- P3-type VNaS2: r2SCAN band-gap shift per unit pressure -35.2 meV/GPa, computed volume deformation potential of the band gap aV 2.14 eV, computed direct-gap volume deformation potential aV 1.60 eV, slope of ln(magnetic moment) vs. ln(volume) 0.32, modulus of hydrostatic compression 60.8 GPa
- NiLa2 (space group C2/m): r2SCAN ρλ product along the least favorable axis 31.6 ×10⁻¹⁶ Ω m², transport spin polarization -10 %
- RuCr3Sr8O16 (space group I422): r2SCAN+U ⟨V_Bader⟩(Sr) 16.1 Å3, ⟨V_Bader⟩(Cr) 6.8 Å3, ⟨V_Bader⟩(Ru) 9.5 Å3, ⟨V_Bader⟩(O) 13.2 Å3
- Ba2In2Sb2P (space group P-1): r2SCAN+rVV10 average Ba Bader charge 1.27 e, average In Bader charge 0.25 e, average Sb Bader charge -0.79 e, average P Bader charge -1.46 e
- NiHfP (space group P63/mmc): r2SCAN interband ε2 at 3 eV 11, interband ε2 at 5 eV 12
- TaTl2RbTe4 (space group I222): r2SCAN+rVV10 atomic volume 39.6 Å³/atom
- AgY3N (space group Imma): r2SCAN average interband contribution to Im(ε) in the 800–2500 nm range 16
- WTeO6 (space group R-3): HSE06 computed E_gap 3.39 eV
- AuSc2Ge2 (space group P4/mbm): r2SCAN ⟨V_Bader⟩(Sc) 11.6 Å3, ⟨V_Bader⟩(Au) 26.1 Å3, ⟨V_Bader⟩(Ge) 21.5 Å3
- Th2MnSe5 (space group C2/c): HSE06 computed E_gap 1.79 eV
- Al9GaZn2 (space group P4/mmm): r2SCAN computed E_gap 0.00 eV
- NpCa2K2O6 (space group C2/m): r2SCAN+U Np spin moment magnitude (with SOC) 0.98 Bohr magnetons, net spin moment μS from a spin-orbit calculation 0.95 μB per formula unit
- IrRh3Zr4 (space group I4/mmm): r2SCAN Zr–Rh nearest-neighbor distance 2.78 Å, Zr–Ir nearest-neighbor distance 2.84 Å
- C3H9AlO9 (space group R-3): r2SCAN+rVV10 electron occupation of the 3p subshell per aluminum atom 0.8, occupied Al 3p band centre relative to the VBM -5.51 eV, electron occupation of the 1s subshell per hydrogen atom 0.5, occupied H 1s band centre relative to the VBM -5.97 eV, electron occupation of the 2p subshell per carbon atom 2.0, occupied C 2p band centre relative to the VBM -5.50 eV
- ScB3O6 (space group C2): r2SCAN second-order elastic constant C44 8.6 GPa, second-order elastic constant C55 20.6 GPa, second-order elastic constant C66 81.9 GPa, second-order elastic constant C15 -20.9 GPa, second-order elastic constant C25 -17.2 GPa, second-order elastic constant C35 -51.8 GPa
- YZn2Ge (space group P4/mmm): r2SCAN Y 4d contribution to N(EF) in states per eV per Y atom 0.50, Zn 3d contribution to N(EF) in states per eV per Zn atom 0.006, Ge 4s contribution to N(EF) in states per eV per Ge atom 0.018, Ge 4p contribution to N(EF) in states per eV per Ge atom 0.18